PET-OMat-S (machine-learned potential) run on B6PAs3Sb2 (P3m1) finished: shear modulus (VRH average) = 100.4 GPa, Hill-averaged Young's modulus = 234.5 GPa, single-crystal elastic constant C11 = 255.4 GPa, single-crystal elastic constant C12 = 56.43 GPa, single-crystal elastic constant C13 = 31.22 GPa, single-crystal elastic constant C33 = 313.6 GPa
PBEsol run on Ca2HgF6 (Immm) finished: shear modulus (VRH average) = 32.17 GPa, Hill-averaged Young's modulus = 86.30 GPa, Hill-averaged Poisson ratio = 0.342, v_L (polycrystal) = 4.999 km s⁻¹, isotropic aggregate V_S = 2.452 km s⁻¹
PET-OMAD-S (machine-learned potential) run on VNbGe4 (C2/m) finished: shear modulus (VRH average) = 95.86 GPa, Hill-averaged Young's modulus = 233.8 GPa, Hill-averaged Poisson ratio = 0.220, v_L (polycrystal) = 5.800 km s⁻¹, isotropic aggregate V_S = 3.476 km s⁻¹, Debye temperature derived from elastic moduli = 462.7 K
HSE06 run on Ti2Cr (Cmcm) (remark: doubtful: the cell is unstable against strain in DFT) finished: shear modulus (VRH average) = 41.40 GPa, Hill-averaged Young's modulus = 113.3 GPa, Hill-averaged Poisson ratio = 0.368, v_L (polycrystal) = 6.043 km s⁻¹, isotropic aggregate V_S = 2.762 km s⁻¹, Debye temperature derived from elastic moduli = 375.3 K